compound; case; theory; remark; ¹¹⁵In quadrupolar coupling constant C_Q [MHz]
amorphous InGaZnO₄ with a low mass density of 5.24 g cm⁻³; "In atom (bonded to 5 O; 3.65 Å from the defect) at an O vacancy holding one H (charge -1; as H on metal; the missing O was bonded to 2 In and 2 Zn; nearest metals Zn at 2.1 Å, In at 2.2 Å, In at 2.3 Å, Zn at 2.3 Å and Ga at 3.4 Å)"; HSE06 on r2SCAN geometries; "such values missed their lab check, which had only other elements; a learned potential made the glass; it may ionize in a larger cell; metals trap two of the electrons, and in HSE06 such forms are almost never as stable as charge +1; the sign means little, as η is near 1"; 198